| Crystal | Space group | System | Method | Remark | d(Pt–Pt) (most elongated Pt–Pt bond, tensile strain ε = 7.5%) [angstrom] | d(Pt–Pt) (most elongated Pt–Pt bond, tensile strain ε = 10%) [angstrom] | d(Pt–Pt) (most elongated Pt–Pt bond, tensile strain ε = 12.5%) [angstrom] | d(Pt–Pt) (most elongated Pt–Pt bond, tensile strain ε = 15%) [angstrom] | d(Pt–Pt) (most elongated Pt–Pt bond, tensile strain ε = 17.5%) [angstrom] | d(Pt–Pt) (most elongated Pt–Pt bond, tensile strain ε = 20%) [angstrom] |
|---|---|---|---|---|---|---|---|---|---|---|
| Pt | Fm$\bar{3}$m | [100] tensile deformation with full transverse and shear relaxation | r2SCAN | a lower, probably false magnetic state was set aside; past the first instability in r2SCAN | 2.857 | 2.884 | 2.914 | 2.946 | 2.978 | 3.012 |